compound  space group  functional  result
SrTaF7  No. 11  r2SCAN  magnetic moment 0.0 μB per atom
Ga3SbTe2  No. 156  HSE06  calculated least direct gap 0.66 eV